BaPbTa15O32 (R3) by LAK (remark: doubtful: it includes the strain energy of another functional's geometry) → enthalpy of mixing ΔH_mix from the R-3 end members Ba2Ta15O32 and Pb2Ta15O32 1.237 meV/atom